Within HSE06 + Boltzmann transport with a constant relaxation time, L12 TiRh₃ (r2SCAN structure) (remark: the same calculation in r2SCAN missed its lab check on Hall coefficients for a constant mean free path) is found to have a low-field Hall coefficient R0 at T = 295 K of 2.36 ×10⁻¹⁰ m³/C. Within r2SCAN + Boltzmann transport with a constant relaxation time, TaNi₂Te₂ (#62) (r2SCAN structure, axes b < a < c) (remark: this method missed its lab check on Hall coefficients for a constant mean free path; without dispersion, so weakly bound layers or chains may lie too far apart; the mean Hall coefficient's sign depends on the scattering that is assumed; so anisotropic that a polycrystal's value can lie far from the mean; numerically unsure, as it hardly conducts in one direction) is found to have an ordinary low-field Hall coefficient RH for B ∥ a at 295 K (negative for electrons) of 1.91 ×10⁻¹⁰ m³/C, an ordinary RH at 295 K (H ∥ b, low-field limit, negative if electron-like) of -4.78 ×10⁻¹⁰ m³/C, a low-field ordinary RH (295 K, H ∥ c) of 6.95 ×10⁻¹⁰ m³/C and an orientationally averaged weak-field ordinary Hall coefficient at 295 K of 1.36 ×10⁻¹⁰ m³/C. Hf₂PdH₂ (#139) (r2SCAN structure) was studied in LAK + Boltzmann transport with a constant mean free path (remark: the same calculation in r2SCAN missed its lab check; a component's sign depends on the scattering that is assumed), where its ordinary low-field Hall coefficient RH for B ∥ a at 295 K (negative for electrons) equals -1.18 ×10⁻¹⁰ m³/C, its low-field ordinary RH (295 K, H ∥ c) equals -0.007 ×10⁻¹⁰ m³/C and its orientationally averaged weak-field ordinary Hall coefficient at 295 K equals -0.790 ×10⁻¹⁰ m³/C. Within r2SCAN+SOC + Boltzmann transport with a constant mean free path, SrPt5 (P6/mmm) (r2SCAN structure) (remark: the same calculation in r2SCAN missed its lab check; the mean Hall coefficient's sign depends on the scattering that is assumed) is found to have an ordinary low-field Hall coefficient RH for B ∥ a at 295 K (negative for electrons) of -0.820 ×10⁻¹⁰ m³/C, a low-field ordinary RH (295 K, H ∥ c) of 0.343 ×10⁻¹⁰ m³/C and an orientationally averaged weak-field ordinary Hall coefficient at 295 K of -0.432 ×10⁻¹⁰ m³/C. Within RPBE + Boltzmann transport with electron-phonon scattering, LiPd₂Tl (#139) (remark: the same calculation in r2SCAN missed its lab check on Hall coefficients for a constant mean free path; so anisotropic that a polycrystal's value can lie far from the mean) is found to have an ordinary low-field Hall coefficient RH for B ∥ a at 295 K (negative for electrons) of -1.09 ×10⁻¹⁰ m³/C, a low-field ordinary RH (295 K, H ∥ c) of 0.808 ×10⁻¹⁰ m³/C, an orientationally averaged weak-field ordinary Hall coefficient at 295 K of -0.455 ×10⁻¹⁰ m³/C and a μ_Hall (295 K, e-ph scattering only, from direction-averaged quantities) of 7.7 cm²/(V s). AuCu3-type YSn₃ (#221) (r2SCAN structure) was studied in HSE06 + Boltzmann transport with a constant relaxation time (remark: the same calculation in r2SCAN missed its lab check on Hall coefficients for a constant mean free path; the mean Hall coefficient's sign depends on the scattering that is assumed), where its low-field Hall coefficient R0 at T = 295 K equals -0.221 ×10⁻¹⁰ m³/C. LiMg2Tl (Fm-3m) was studied in PBEsol + Boltzmann transport with electron-phonon scattering (remark: the same calculation in r2SCAN missed its lab check on Hall coefficients for a constant mean free path; the lattice has imaginary phonons at 295 K in one or more functionals), where its low-field Hall coefficient R0 at T = 295 K equals 4.73 ×10⁻¹⁰ m³/C and its phonon-limited Hall mobility μH at 295 K equals 15 cm²/(V s). Within HSE06 + Boltzmann transport with a constant relaxation time, K₂Cu₅Te₅ (#63) (r2SCAN structure, axes a < b < c) (remark: the same calculation in r2SCAN missed its lab check on Hall coefficients for a constant mean free path; without dispersion, so weakly bound layers or chains may lie too far apart; a component's sign depends on the scattering that is assumed; may not be converged; so anisotropic that a polycrystal's value can lie far from the mean; numerically unsure, as it hardly conducts in one direction) is found to have an ordinary low-field Hall coefficient RH for B ∥ a at 295 K (negative for electrons) of 46.0 ×10⁻¹⁰ m³/C, an ordinary RH at 295 K (H ∥ b, low-field limit, negative if electron-like) of 20.2 ×10⁻¹⁰ m³/C, a low-field ordinary RH (295 K, H ∥ c) of -8.86 ×10⁻¹⁰ m³/C and an orientationally averaged weak-field ordinary Hall coefficient at 295 K of 19.1 ×10⁻¹⁰ m³/C.